crystal, case, theory, remark, result
"rhombohedral HfO2 (111) slab model (space group R3, No. 146, 5 cation layers, no substrate)", "indexed on a 5.1 × 5.1 × 5.1 Å cell, at +1.5% biaxial strain, bare, faces named by its polarization as cut", LDA on r2SCAN+rVV10 geometries, "not checked against measurements; the film left that phase as it relaxed, and what it became depends on the search", "slab excess energy over the equally strained bulk, divided by the combined area of both faces 1.130 J m⁻²; excess energy over the strain-free bulk monoclinic polymorph (P21/c) 538.5 meV per cation; vacuum-level shift on going from the negatively to the positively polarised face -1.90 eV"
unsupported 6-cation-layer (001) slab cleaved from ferroelectric o-ZrO2 (Pca21), "polar axis: c, substitution: O → 2 Cl, substitutions per face per cell: 1, cell area: 27 Å², face labels: by as-cut polarization", LDA on r2SCAN+rVV10 geometries, "not checked against measurements; the film left that phase as it relaxed, and what it became depends on the search", "excess energy normalised to surface area, averaged over both sides, taking the crystal and free HCl and H2O at 0 K as zero 0.871 J m⁻²; relative energy ΔE with the bulk m-phase (P21/c) and isolated HCl and H2O at 0 K as reference states 281.8 meV per cation; vacuum-level shift on going from the negatively to the positively polarised face -0.01 eV"